Within r²SCAN+rVV10, Hg3InSe4Br (P1) is found to have a conduction-band density of states effective mass of 0.15 m_e, an electron effective mass in the lightest direction of 0.12 m_e, an electron effective mass in the heaviest direction of 0.20 m_e, an energy separation to the next conduction band at the CBM of 2.28 eV, a hole density-of-states effective mass of 0.60 m_e and a mh* along the lightest direction of 0.18 m_e.